formula, space group, system, method, result
tetragonal MgRh4Ir4, "I4/mmm, No. 139", "wavelength: 633, thickness: 10", PBEsol, mean absorption cross section per unit volume of a small sphere in water at wavelengths from 400 to 700 nm 8.3 μm² per μm³; mean absorption cross section per unit volume of a small sphere in water at wavelengths from 700 to 1350 nm 1.9 μm² per μm³; ⟨ε2^inter⟩ (λ = 800–2500 nm) 118.3
Lu4RhI5, C2/m, -, r2SCAN+rVV10, mean absorption cross section per unit volume of a small sphere in water at wavelengths from 400 to 700 nm 9.2 μm² per μm³
orthorhombic SrCaPt, "Pnma, No. 62", "wavelength: 633, thickness: 10", PBEsol, mean absorption cross section per unit volume of a small sphere in water at wavelengths from 400 to 700 nm 30.8 μm² per μm³; mean absorption cross section per unit volume of a small sphere in water at wavelengths from 700 to 1350 nm 5.2 μm² per μm³; ⟨ε2^inter⟩ (λ = 800–2500 nm) 32.9
NaSrPt, Pnma, "wavelength: 633, thickness: 10", PBEsol, mean absorption cross section per unit volume of a small sphere in water at wavelengths from 400 to 700 nm 22.7 μm² per μm³; mean absorption cross section per unit volume of a small sphere in water at wavelengths from 700 to 1350 nm 10.9 μm² per μm³; ⟨ε2^inter⟩ (λ = 800–2500 nm) 21.4